WOBr4 (I4): theory against experiment

Lattice constant a: lab: 8.96 Å; 9.002 Å | calculated: r2SCAN+rVV10 9.048 Å
Formation energy: lab: -130.1 kcal/mol, or -0.9403 eV/atom (formation enthalpy, 298 K); -551.5 kJ/mol, or -0.9527 eV/atom (formation enthalpy, single crystal) | calculated: r2SCAN+D4 -1.005 eV/atom; RPA@r2SCAN -0.997 eV/atom; optPBE-vdW -1.21 eV/atom; r²SCAN -1.011 eV/atom; r2SCAN+rVV10 -0.996 eV/atom; rev-vdW-DF2 -1.159 eV/atom
Lattice constant c: lab: 3.935 Å; 3.93 Å | calculated: r2SCAN+rVV10 3.839 Å